{"compound": "A7 antimony", "system": "under biaxial strain of -2.25% in the (101̄0) plane", "method": "PBE+D4", "direction-averaged Drude plasma frequency [eV]": 3.812, "direction-averaged ρλ [10⁻¹⁶ Ω m²]": 36.63, "E_strain [meV/atom]": 6.550, "mean biaxial stress (tension positive) [GPa]": -1.713}